ωB97M-V//ωB97X-D3(BJ) predicts that the gas-phase dissociation C(OH)2⁻ (in loosely held pieces) → C(OH) + OH⁻ (remark: not checked against measurements) has an E_diss at 0 K of 4.41 eV.
r2SCAN on r2SCAN+rVV10 geometries predicts that Si_Hf at the head-to-tail 90° (011) DW in o-HfO₂ (Pca21) (twin wall (a,b,c) → (a,c,b), defect of charge 0 at fractional coordinates (0, 0, 0) of the nonpolar parent phase, one per 74 Å² of wall, no oxygen leaves its cation tetrahedron as the wall moves) (remark: not checked against measurements) has an energy barrier for moving the defect-free domain wall over the same wall area of 0.064 eV.
RPBE predicts that 6-atom aluminum cluster on the (0001) surface of ruthenium (lowest-energy structure found, unreacted with the surface) (remark: the same calculation in r2SCAN+rVV10 missed its lab check; a much lower form may have been missed; a larger cell may hold a lower, longer shape) has an energy released per atom when isolated adatoms aggregate into the cluster (positive if exothermic) of 0.27 eV, a detachment energy of one atom to an isolated adatom of 0.61 eV, an energy per atom relative to the bulk metal of -0.85 eV, an E_bind per atom, free-atom reference (positive = stable) of 4.01 eV, a fragmentation energy, N → 4 + 2 atoms, both fragments adsorbed of 0.98 eV and a fragmentation energy, N → 3 + 3 atoms, both fragments adsorbed of 0.65 eV.
harmonic transition-state theory on rev-vdW-DF2 gives the surface reaction Ir(CH₂CHCH₂)(ads) + H(ads) → Ir(ads) + CH₃CHCH₂(ads) on Ir(111) (remark: this method missed its lab check on barriers; the saddle is only one stage's, and another may be higher; DFT didn't follow the whole path) a log₁₀(k1/s⁻¹), forward step, per site with θ = 1 for each adsorbed reactant, T = 200 °C of -5.5, a log₁₀(k1/s⁻¹), forward step, per site with θ = 1 for each adsorbed reactant, T = 300 °C of -2.5, a log₁₀(k1/s⁻¹), forward step, per site with θ = 1 for each adsorbed reactant, T = 400 °C of -0.4 and a log10 of the reverse rate constant in s⁻¹ at 300 °C, per site at unit coverages of 7.1.